Calculated properties

compound  space group  case  method  remark  result
L21 ZrNi$_2$Sn(110) surface  -  d$_{slab}$ = 4.4 Å  DFT (LDA)  -  surface energy σ 1.94 J m-2
La3ZnO  Imma  neutral C interstitial, 30-atom cell, from the pure elements  DFT-HSE06  doubtful: it includes the strain energy of another functional's geometry  formation energy E$_f$ 0.23 eV
Ag3 Al5  P4mm, no. 99  $\mathrm{Pb_{Al}}$ defect (site 5 of 5), site fraction 1/20  MACE-MPA-0 (machine-learned potential)  -  ΔE$_{sub}$ 1.22 eV
Pt2 S8 Sn1 Ti1  P3m1, no. 156  neutral $\mathrm{Sn_{i}}$ defect, supercell of 36 atoms  DFT-r2SCAN  doubtful: the moment doesn't fit the electron count, so bands are partly filled on this k-mesh  net spin magnetisation per cell 1.625 μ_B; maximum local spin moment 0.459 μ_B